Computed values

[optB88-vdW//rev-vdW-DF2] chd adsorbed on Co(0001), chd: 1,3-cyclohexadiene (remark: the same calculation in rev-vdW-DF2 missed its lab check on binding energies): adsorption Gibbs free energy ΔG_ads(T, p) at T = 200 °C and p = 10 Pa, harmonic approximation = -0.30 eV, adsorption Gibbs free energy ΔG_ads(T, p) at T = 300 °C and p = 10 Pa, harmonic approximation = -0.02 eV, adsorption Gibbs free energy ΔG_ads(T, p) at T = 400 °C and p = 10 Pa, harmonic approximation = 0.25 eV
[LDA on r2SCAN+rVV10 geometries] vacant O site at the (100)-oriented 180° domain wall in tetragonal-phase PbTiO3, with a and b clamped to SrTiO3, charge +2, defect at (0, 0.5, 0.5) of the non-polar parent's cell, one defect per 65 Å² of wall (remark: not checked against measurements; uncorrected for its images' field, which can attract the wall): defect-to-DW binding energy (positive means attraction) = 0.327 eV, magnitude of ΔE between the domains on either side of the wall = 0.002 eV
[ωB97M-V//r2SCAN+rVV10] Ta(NMe2)5 adsorbed on β-Si3N4(0001) with 6.0 OH and 6.0 NH per nm², coverage 0.67 per nm², intact (remark: not checked against measurements; the surface is metastable, as it has a lower form; at best metastable, as a reacted form is lower in r2SCAN+rVV10): Ead (negative values indicate attraction to the surface) = -0.92 eV
[r2SCAN + Boltzmann transport with a constant relaxation time] Be5Zr (P6/mmm, hexagonal), r2SCAN structure (remark: this method missed its lab check on Hall coefficients for a constant mean free path): ordinary Hall coefficient for B ∥ a and ωcτ ≪ 1 at 295 K (RH < 0 for electrons) = 7.24 ×10⁻¹⁰ m³/C, low-field ordinary Hall coeff. (295 K, B ∥ c, n-type negative) = 12.2 ×10⁻¹⁰ m³/C, ordinary RH at 295 K (low-field limit, directional average, negative if electron-like) = 8.87 ×10⁻¹⁰ m³/C
[HSE06] HfSiO4 (I41/amd), vacancy of Si, charge 0, spin 1, about C1 symmetry, nucleus: Si with 4 O at 1.62 to 1.64 Å, 3.08 Å from the atom with the most spin (remark: a lower, rearranged state exists; the state is in doubt; the isotropic part lacks core polarization): ²⁹Si isotropic hyperfine coupling constant = 0.41 MHz, anisotropic part b of the silicon-29 hyperfine interaction (where A∥ = a + 2b) = -0.41 MHz
[r2SCAN] InGaZnO4 (amorphous, quench rate = 270 K/ps), O atom (neighbours Zn at 1.96 Å (which has 2 O), Zn at 1.97 Å (4 O), In at 2.16 Å (6 O), In at 2.23 Å (5 O); 3.18 Å from the defect) at interstitial H (charge -1; as H on metal; nearest metals Zn at 1.6 Å, Ga at 2.4 Å, Ga at 2.6 Å, Zn at 3.3 Å and Zn at 3.4 Å) (remark: not checked against measurements; a learned potential made the glass; usually not the lowest form at this charge; includes a lasting rearrangement of the glass; without the cell's charged background, about 0.2 eV higher per unit of positive charge; with the core hole its sign may differ): initial-state ΔBE(O 1s) vs. the O mean in the defect-free film = 0.28 eV, ΔEB(O 1s, initial state) with respect to the same site in the defect-free cell = 0.72 eV
[PBEsol on r2SCAN geometries] Ru (P63/mmc), As on Ru's site at the top of the slip by 1/3[-12-10] on (10-10) (remark: not checked against measurements): E_seg at the site nearest the fault plane, negative for binding = -0.666 eV, E_seg at the most stable site near the fault, negative for binding = -0.852 eV
[RPBE on rescaled r2SCAN geometries] Ta (Im-3m, cubic), free-standing wire, 0.63 nm across and running along [110],, 8 atoms per repeat (remark: this method missed its lab check on elements' work functions): Φ = 3.63 eV
[r2SCAN+rVV10] bare Mo(110), MoO2Cl2 adsorbed on a full inhibitor layer of isopropanol (bound by iPrOH → C3H7O* + ½ H2; 3.9 per nm²), less one molecule per cell,, 1.54 nm² cell (remark: the inhibitors move aside, over an unknown barrier): closest O···Mo contact, O of the molecule to Mo of the surface = 2.12 Å, closest Mo···Mo contact between the adsorbed molecule and the surface = 2.63 Å, Δz of the precursor's Mo from the undisturbed layer's top heavy atom, positive above it = -1.4 Å, Bader charge of the adsorbate = -2.00 e
[a collision-limit estimate on ωB97M-V//PBE0-D3(BJ) with Lindemann falloff] the gas-phase reaction Hf(N(CH3)2)3Cp → Hf(N(CH3)2)2(CH3N)Cp + CH3 (remark: not checked against measurements): upper-limit log10 k (k in s⁻¹) at 300 °C with 100 Pa of N2 as bath gas = -11.7
[PBE0-D3(BJ)//ωB97X-D3(BJ)] gas-phase electron–Si(CF3)F2 collision process yielding the Si(CF3)F⁺ fragment ion, a neutral F atom and 2 free electrons (remark: not checked against measurements): thermochemical threshold Eth(0 K) = 14.57 eV
[r2SCAN with HSE06 band edges] hexagonal GaN, selenium replacing nitrogen (remark: a further charge may be stable; this method missed its lab check): q_max (stable charge states) = 1 e, lowest charge state that is stable = 0.00 e
[B2GP-PLYP-D3(BJ)//ωB97X-D3(BJ)] Cu(CO)2⁻ + CO⁺ ion-pair channel of gas-phase Cu(CO)3 under electron impact (remark: not checked against measurements): thermochemical threshold Eth(0 K) = 14.17 eV
[RPBE//rev-vdW-DF2] loss of one H atom from adsorbed SiH2OH to the surface, forming SiHOH* and H*, on Si-terminated WSi2(112) in the tetragonal phase (remark: not checked against measurements): reaction energy E_rxn, non-interacting separate adsorbates = -0.41 eV
[rev-vdW-DF2] Ge(100)-(2×1), with one OH and one H on each dimer, and every OH on the same side of the row, band of the bend of OH bonded to Ge and Hf (the lower in wavenumber of 2 such; one mode per cell) at the reacting site after the step O-H* + HfCl4 → O-HfCl3* + HCl, 1.3 nm² cell (remark: the product may have lower forms): harmonic vibrational frequency = 554 1/cm
[LAK] Al6Re (Cmcm) (remark: not checked against measurements): SF, summed over both spins = 10.6 Å⁻², average Fermi velocity = 6.22 ×10⁵ m/s, Fermi-level DOS per atom = 0.190 states/(eV atom)